* SiH₂N(C(CH₃)(NCH(CH₃)₂))(CH(CH₃)₂)(ad) on the (110) face of CoSi₂ ending in a mixed Co–Si layer: rev-vdW-DF2 shortest N-Si distance (adsorbate N, surface Si) 1.93 Å, shortest N-Co distance (adsorbate N, surface Co) 2.12 Å, shortest Si-Co distance (adsorbate Si, surface Co) 2.23 Å, shortest silicon-silicon bond from adsorbate to surface 2.90 Å, r_max(C–C), adsorbate-internal bonds 1.53 Å, d_max(C-N) within the adsorbate 1.52 Å
* pyridine adsorbed on α-cristobalite SiO2(101) with 4.9 F per nm², 0.61 intact molecules per nm²: r²SCAN+rVV10 shortest adsorbate–surface N–Si distance 2.11 Å
* MeNH2 adsorbed on bare Si(100), with buckled dimers (p(2×2)), coverage 0.85 per nm², intact: r²SCAN+rVV10 shortest adsorbate–surface N–Si distance 1.94 Å, largest change in C-N bond length on adsorption 0.024 Å, largest change in C-H bond length on adsorption -0.010 Å, largest change in N-H bond length on adsorption 0.009 Å
* SiH2N(C(CH3)(NCH(CH3)2))(CH(CH3)2) adsorbed on Ni/Si-terminated NiSi(111): rev-vdW-DF2 shortest N-Si distance (adsorbate N, surface Si) 1.88 Å, shortest Si-Ni distance (adsorbate Si, surface Ni) 2.22 Å, r_max(C–C), adsorbate-internal bonds 1.54 Å, d_max(C-N) within the adsorbate 1.50 Å, nitrogen–silicon bond length in the adsorbate 1.87 Å, silicon–hydrogen bond length in the adsorbate 1.50 Å
* atomic N adsorbed on Si-terminated PtSi(011) (axes b < a < c): rev-vdW-DF2 (remark: the surface itself rearranges) shortest N-Si distance (adsorbate N, surface Si) 1.70 Å
* SiF₂N(CH₃)₂ on the silicon-terminated (021) surface of C49-phase TiSi₂ (lattice parameters a < c < b): rev-vdW-DF2 shortest N-Si distance (adsorbate N, surface Si) 1.96 Å, shortest Si-Ti distance (adsorbate Si, surface Ti) 2.56 Å, shortest silicon-silicon bond from adsorbate to surface 2.77 Å, carbon–nitrogen bond length in the adsorbate 1.49 Å, nitrogen–silicon bond length in the adsorbate 1.91 Å, d_max(Si-F) within the adsorbate 1.63 Å
* SiHN(CH3)2 adsorbed on Si-terminated hexagonal MoSi2(10-11): rev-vdW-DF2 shortest N-Si distance (adsorbate N, surface Si) 1.94 Å, shortest Si-Mo distance (adsorbate Si, surface Mo) 2.58 Å, shortest silicon-silicon bond from adsorbate to surface 2.65 Å, carbon–nitrogen bond length in the adsorbate 1.49 Å, nitrogen–silicon bond length in the adsorbate 1.99 Å, silicon–hydrogen bond length in the adsorbate 1.50 Å
* SiHN(C(CH3)(NCH3))(CH3) adsorbed on Si-terminated IrSi(011) (axes b < a < c): rev-vdW-DF2 shortest N-Si distance (adsorbate N, surface Si) 1.85 Å, shortest Si-Ir distance (adsorbate Si, surface Ir) 2.30 Å, d_max(C-N) within the adsorbate 1.47 Å, r(C–C) within the adsorbate 1.50 Å, nitrogen–silicon bond length in the adsorbate 1.84 Å, silicon–hydrogen bond length in the adsorbate 1.50 Å